Computed values

We ran DFT (PBEsol) on polar o-Hf<sub>0.5</sub>Zr<sub>0.5</sub>O<sub>2</sub> co-doped on the cation sublattice with In (12.5%) and Nb (12.5%) (fully relaxed, single Hf<sub>12</sub>Zr<sub>12</sub>In<sub>4</sub>Nb<sub>4</sub>O<sub>64</sub> SQS) (remark: not checked against measurements) and found that its lattice constant a is 5.251 Å, its lattice constant b is 5.022 Å and its lattice constant c is 5.060 Å. We ran r2SCAN meta-GGA on Ta-site Al (Al<sub>Ta</sub>) in ferroelectric LiTaO<sub>3</sub> (R3c, no. 161) (remark: this charge state isn't settled) and found that its distance from the Al atom to its nearest neighbour, O (charge -1) is 1.89 Å, its displacement of the Al atom from the lattice site (charge -1) is 0.11 Å, its distance from the Al atom to its nearest neighbour, O (charge -2) is 1.89 Å and its displacement of the Al atom from the lattice site (charge -2) is 0.02 Å. We ran ωB97M-V/C-PCM//B3LYP-D4 on the aqueous cleavage of the Y-O bond of Y(OH)2(H2O)-OSi(OH)3 (a cluster model of a silicate of Y) by H2O2 (keeping its O-O bond) (3 further explicit waters, etchant at 1 mol/L, a path on which the metal first binds the new group) (remark: this method missed its lab check; includes the metal's uptake of water; the metal may hold too few waters; forms with a further bridge, which can be much lower, were left out) and found that its Gibbs energy of the reactant complex relative to the separated reactants (25 °C) is -88.7 kJ/mol, its Gibbs energy of the first transition state relative to the separated reactants (Y-O forms, 25 °C) is -50.8 kJ/mol, its Gibbs energy of the first intermediate relative to the separated reactants (with the bond whole and a new group other than water on the metal, 25 °C) is -75.3 kJ/mol, its Gibbs energy of the second transition state relative to the separated reactants (2 H transfers, 25 °C) is -59.5 kJ/mol, its Gibbs energy of the second intermediate relative to the separated reactants (with the bond whole and a new group other than water on the metal, 25 °C) is -99.7 kJ/mol and its Gibbs energy of the third transition state relative to the separated reactants (2 H transfers, 25 °C) is -72.7 kJ/mol. We ran rev-vdW-DF2//r2SCAN+rVV10 on the reaction SiH2Cl2(g) → SiHCl2* + H* (dissociative adsorption) at two neighbouring top atoms (bare C and bare C) on 4H-SiC(000-1), otherwise H-terminated (surface supercell of 0.98 nm²) (remark: not checked against measurements) and found that its adsorption energy before reaction (negative if bound) is -0.38 eV and its reaction energy (from the separated reactants to the product) is -4.52 eV. When aqueous [Ni(C6H4O2)(OH)(H2O)3]⁻ (octahedral, triplet, ligand bound by 2 phenolic O; ligand, in any protonation state: catecholate) is calculated with B3LYP-D4/C-PCM with no outer waters, the O-H bond length of the most positive H is 0.970 Å, the zero-point energy is 447.9 kJ/mol and the coordination number of Ni is 6. When Si impurity in Nb<sub>2</sub>N (P-31m, no. 162) (rich limits from the elemental reference phases or the onset of spontaneous vacancy formation, neglecting secondary compound phases) is calculated with PBEsol on r2SCAN geometries (remark: the same calculation in r2SCAN missed its lab check), the equilibrium activation energy of diffusion by Nb vacancies, from its most stable site (Nb-rich) is 6.45 eV and the equilibrium activation energy of diffusion by Nb vacancies, from its most stable site (N-rich) is 3.93 eV. When BCl<sub>3</sub> on partially silylated alpha-cristobalite SiO<sub>2</sub>(101) with 2.4 OSiMe3 and 2.4 OH per nm² (molecular adsorbate, areal density 0.61 nm⁻²) is calculated with rev-vdW-DF2//r2SCAN+rVV10 (remark: not checked against measurements; distant slab atoms move, so it may depend on the cell's size; one of several forms of this termination; at best metastable, as a reacted form is lower in r2SCAN+rVV10), the adsorption energy (negative if bound) is -0.40 eV. We ran rev-vdW-DF2 on r2SCAN+rVV10 geometries on lone chromium atom on a free-standing one-layer 1T-PtS<sub>2</sub> membrane with two S vacancies, one in each face and as near each other as possible (remark: not checked against measurements; may not be converged; the empty opening is metastable; a trap on the path costs more to leave; the highest hop lies on one face, not in the crossing; leaving the opening costs more) and found that its barrier to pass through the sheet from where it lands is 0.34 eV. When a Zr atom (bonded to 4 N, and to N of the surface) of intact adsorbed Zr(NMe2)4 on bare TiN(100) (coverage 0.86 per nm²) is calculated with RPBE ΔSCF on r2SCAN+rVV10 geometries (remark: not checked against measurements; less sure for a transition metal in a compound), the core-level Zr 3d5/2 binding-energy shift (relative to Zr bonded to 4 N in gaseous Zr(NMe2)4, after adding the adsorbate-free surface's work function) is -2.08 eV. When an O atom (bonded to 1 In, 1 Ga and 2 Zn; 2.64 Å from the defect) at an O vacancy holding one H (charge +1; as H on metal; the missing O was bonded to 3 In and 1 Ga; nearest metals In at 2.1 Å, Ga at 2.2 Å, In at 2.3 Å, In at 2.7 Å and Zn at 3.0 Å) in In-Ga-Zn oxide (amorphous, 4:1:1 metal atomic ratio) is calculated with LAK on r2SCAN geometries (remark: such values missed their lab check; a learned potential made the glass), the quadrupole coupling C_Q of ¹⁷O is 2.34 MHz. When SiH<sub>3</sub>I* dissociation to SiH<sub>3</sub>* + I* on the Ti<sub>5</sub>Si<sub>3</sub>(0001) surface exposing both Si and Ti is calculated with rev-vdW-DF2 (remark: this method missed its lab check; the program warned about an electronic state; it probably has a faster way to split), the energy of the transition state relative to the gas-phase reactant is -2.44 eV. We ran PBEsol ΔSCF on r2SCAN geometries on H in an interstitial position adjacent to H in an interstitial position (H<sub>i</sub>–H<sub>i</sub>) in Cu<sub>2</sub>O (Pn-3m, no. 224) (charge 0, atom: Cu with 2 O at 1.84 to 1.85 Å, 3.2 Å from the defect) (remark: such values missed their lab check, which had only other elements) and found that its core-level Cu 2p binding-energy shift (relative to the perfect crystal) is -0.11 eV. We ran a collision-limit estimate on r2SCAN-D4//PBE0-D3(BJ) on the gas-phase reaction AlMe2Cl(OH2) → AlMe2Cl + H2O (remark: not checked against measurements) and found that its log10 of an upper bound on the high-pressure rate constant in s⁻¹ (200 °C) is 7.8, its log10 of an upper bound on the high-pressure rate constant in s⁻¹ (300 °C) is 9.3 and its log10 of an upper bound on the high-pressure rate constant in s⁻¹ (400 °C) is 10.3. When hexagonal MoP is calculated with PBEsol + Boltzmann transport with electron-phonon scattering (remark: the same calculation in r2SCAN missed its lab check on Hall coefficients for a constant mean free path), the ordinary weak-field Hall coefficient at 295 K (negative if electron-like) (field along a) is 0.995 ×10⁻¹⁰ m³/C, the ordinary weak-field Hall coefficient at 295 K (negative if electron-like) (field along c) is -3.57 ×10⁻¹⁰ m³/C, the ordinary weak-field Hall coefficient at 295 K (negative if electron-like) (averaged over directions) is -0.527 ×10⁻¹⁰ m³/C and the phonon-limited Hall mobility at 295 K (from the means over directions) is 5.3 cm²/(V s). We ran r2SCAN on r2SCAN+rVV10 geometries on a surface Mo atom (bonded to O and 9 Mo, and to N and F of the adsorbate; 1.0 Å below the adsorbate-free surface's top heavy atom) beside reacted NF3 (split into N (on Mo) and 3 × F (on Mo)) on Mo(110), with half a layer of O in threefold hollows (2×1) (coverage 0.89 per nm²) (remark: other products may be lower) and found that its Bader charge of Mo (ground state) is 1.09 e and its Bader charge of Mo (with the core hole, counting its charge) is 0.66 e. When B<sub>2</sub>H<sub>6</sub> on an a-Si<sub>3</sub>N<sub>4</sub> slab with 4.3 NH<sub>2</sub> and 4.3 NH per nm² (molecular adsorbate, areal density 0.86 nm⁻²) is calculated with rev-vdW-DF2//r2SCAN+rVV10 (remark: not checked against measurements; one small patch, and a learned potential made the glass; the surface is metastable, as it has a lower form; at best metastable, as a reacted form is lower in r2SCAN+rVV10), the adsorption energy (negative if bound) is -0.37 eV. When the splitting of molecularly adsorbed H<sub>2</sub> into 2 H adatoms on the Si-terminated (112) facet of tetragonal-phase MoSi<sub>2</sub> is calculated with r2SCAN+rVV10//rev-vdW-DF2 (remark: not checked against measurements), the reaction energy (each species adsorbed separately) is -1.19 eV. When [Fe(C<sub>2</sub>H<sub>3</sub>N<sub>3</sub>)(H<sub>2</sub>O)<sub>5</sub>]³⁺ + C<sub>2</sub>H<sub>3</sub>N<sub>3</sub> ⇌ [Fe(C<sub>2</sub>H<sub>3</sub>N<sub>3</sub>)<sub>2</sub>(H<sub>2</sub>O)<sub>4</sub>]³⁺ + H<sub>2</sub>O in water (ligand, in any protonation state: 1,2,4-triazole) is calculated with PBE0-D3(BJ)/SMD//B3LYP-D4 with 12 explicit outer waters (remark: the same calculation in ωB97M-V/SMD missed its lab check; the method's mean absolute error on like measurements is 2.2 log units), the log10 of the binding constant at 25 °C is -0.2. When oxygen vacancy in amorphous indium–gallium–zinc oxide (In:Ga:Zn atomic ratio 3:2:1) (realization no. 3 of the 174-atom cell) is calculated with HSE06 (relaxed in HSE06) (remark: a learned potential made the glass; not checked against measurements; corrected for the glass's own relaxation), the long-range migration barrier from the deepest site (charge +2) is 1.18 eV. We ran r2SCAN ΔSCF on r2SCAN+rVV10 geometries on an O atom (in ClMoO2; bonded to Mo; one of 2 alike) of the adsorbed product of the step O-H* + MoO2Cl2 → O-MoO2Cl* + HCl on (110)-oriented GaAs whose outermost Ga atoms each carry one OH and whose outermost As atoms each carry one H (coverage 0.74 × 10¹⁴ cm⁻²) (remark: not checked against measurements; the surface is metastable, as it has a lower form; the product may have lower forms) and found that its initial-state part of the O 1s shift (relative to O bonded to Mo in gaseous MoO2Cl2) is -1.02 eV. We ran r2SCAN+rVV10 on a free-standing (001) slab of monoclinic (P21/c) HfO<sub>2</sub> with 6 cation layers (2 HF adsorbed on each surface per 26 Å² cell) (remark: not checked against measurements) and found that its surface stress along the cell's 5.09 Å edge (positive if tensile) is -0.95 N/m, its surface stress perpendicular to the cell's 5.09 Å edge (positive if tensile) is -0.93 N/m and its magnitude of the shear surface stress along the cell's 5.09 Å edge is 1.17 N/m. When off-center O on Si's site in Ni2Si (Pnma) is calculated with r2SCAN meta-GGA, the relaxation volume (192-site supercell) is -0.4 Å³, the distance from the defect atom to the nearest Ni atom is 1.95 Å, the displacement of the O defect atom from the center of its site is 0.74 Å and the Bader charge of the O defect atom is -1.02 e. When an O atom (bonded to 2 In and 1 Zn; to 2 In and 2 Zn without the defect; 2.21 Å from the defect) at an O vacancy (charge +2; the missing O was bonded to 1 In and 3 Zn; nearest metals In at 2.1 Å, Zn at 2.3 Å, Zn at 2.5 Å, Zn at 2.8 Å and Ga at 3.4 Å) in amorphous In-Ga-Zn oxide (In:Ga:Zn = 1:1:2) is calculated with r2SCAN meta-GGA (remark: such values missed their lab check; a learned potential made the glass; the sign means little, as η is near 1), the quadrupole coupling C_Q of ¹⁷O is -3.56 MHz and the field-gradient asymmetry η is 0.97. When a C atom (bonded to 2 H, C and S) of intact adsorbed BuSH on clean (0001) surface of ruthenium (coverage 0.99 × 10¹⁴ cm⁻²) is calculated with r2SCAN+rVV10 (remark: at best metastable, as a reacted form is lower), the bond length C-H is 1.09 Å, the bond length C-C is 1.52 Å, the bond length C-S is 1.85 Å and the height above the adsorbate-free surface's top heavy atom is 3.2 Å.